Simulation summary

Q: What does DFT (LDA) give for Co$_{3}$Cu$_{2}$Al$_{8}$ [Cmmm]?
A: The density of states within about 0.4 eV of the Fermi energy is 0.384 states/eV per atom.

Q: What does DFT (r2SCAN) give for BaRuIn$_{3}$ [Pm-3m]?
A: The density of states within about 0.4 eV of the Fermi energy is 0.506 states/eV per atom.

Task: estimate the N12 result for NiSb2 [Pa-3].
Answer: density of states within about 0.4 eV of the Fermi energy 0.415 states/eV per atom

Q: What does r²SCAN+D3(BJ) give for a neutral Mg-on-Ti antisite in Mg2Ti3AlS8 [R-3m] (28-atom cell)?
A: The density of states within about 0.4 eV of the Fermi energy is 0.317 states/eV per atom, the spin polarisation in the vicinity of the Fermi level is 91.63 %, the total magnetization of the cell is 4 μ_B and the highest spin moment of any atom is 0.741 μ_B.

Task: estimate the r²SCAN+D3(BJ)-ATM result for Sr$_{3}$Nb$_{2}$O$_{7}$ [I4/mmm].
Answer: density of states within about 0.4 eV of the Fermi energy 0.228 states/eV per atom

Task: estimate the DFT-PBEsol result for a neutral Ir-on-Ca antisite in CaIr$_{4}$Si$_{2}$ [P4$_{2}$/mnm] (28-atom cell).
Answer: density of states within about 0.4 eV of the Fermi energy 0.714 states/eV per atom

Task: estimate the OFR2 result for a neutral Ag vacancy in AgCuPS4 [I-4] (35-atom cell).
Answer: density of states within about 0.4 eV of the Fermi energy 0.615 states/eV per atom

Task: estimate the DFT-PBEsol result for a neutral Cl-on-Br antisite in Cs2OsCl4Br2 [I4/mmm] (36-atom cell).
Answer: density of states within about 0.4 eV of the Fermi energy 0.460 states/eV per atom, spin polarisation in the vicinity of the Fermi level -85.22 %, total magnetization of the cell 8 μ_B and highest spin moment of any atom 1.310 μ_B

Task: estimate the DFT-PBEsol result for a neutral H interstitial in BaAu$_{3}$Ga$_{2}$ [P6/mmm] (36-atom cell).
Answer: density of states within about 0.4 eV of the Fermi energy 0.402 states/eV per atom

Q: What does DFT (r2SCAN) give for Ca replacing Mg in MgYSn$_{2}$ [P4/mmm] (1 in 8)?
A: The density of states within about 0.4 eV of the Fermi energy is 0.461 states/eV per atom.

Task: estimate the TASK result for Au substituting for W in WP2 [Cmc21] (8.33% Au) (remark: doubtful: the average over energy may be far from the value at the Fermi level itself, and can even change the other way).
Answer: density of states within about 0.4 eV of the Fermi energy 0.184 states/eV per atom

Q: What does DFT-PBEsol give for Mn substituting for Ta in D022 TaAl3 [I4/mmm] (20% Mn)?
A: The density of states within about 0.4 eV of the Fermi energy is 0.229 states/eV per atom, the spin polarisation in the vicinity of the Fermi level is 2.74 %, the total magnetization of the cell is 2.109 μ_B and the highest spin moment of any atom is 2.220 μ_B.

Q: What does DFT (r2SCAN) give for a neutral missing Cu atom (6-fold site) in LaNiCu$_{2}$ [R3m] (32-atom cell)?
A: The density of states within about 0.4 eV of the Fermi energy is 0.583 states/eV per atom.

Q: What does hybrid DFT (HSE06) give for Si substituting for As (12-fold site) in Ca2Mg5As3N2 [I4/mmm] (1 in 12)?
A: The density of states within about 0.4 eV of the Fermi energy is 0.302 states/eV per atom.

Task: estimate the DFT-PBEsol result for FeCo11Ni3Cu3 [P31m] (middle pair).
Answer: density of states within about 0.4 eV of the Fermi energy 0.986 states/eV per atom, spin polarisation in the vicinity of the Fermi level -49.83 %, total magnetization of the cell 43.58 μ_B, highest spin moment of any atom 2.381 μ_B and pairwise interaction energy ΔE$_{int}$ (positive = repulsive) 0.097 eV

Q: What does r²SCAN+SOC give for Sn substituting for Bi (site 1 of 2) in AuBi2As [R3m] (12.5% Sn)?
A: The density of states within about 0.4 eV of the Fermi energy is 0.435 states/eV per atom.